Computed values

We ran rev-vdW-DF2 on Cu(CH3C(O)CHC(CH2)O)(acac) adsorbed on Al/Cu-terminated η2-CuAl(001) (axes b < c < a) (acac: acetylacetonate) and found that its shortest bond from adsorbate Cu to surface Cu is 2.41 Å, its shortest bond from adsorbate Cu to surface Al is 2.45 Å, its shortest bond from adsorbate C to surface Al is 2.14 Å, its shortest bond from adsorbate O to surface Al is 1.81 Å, its longest C-C bond length within the adsorbate is 1.50 Å and its longest C-O bond length within the adsorbate is 1.33 Å.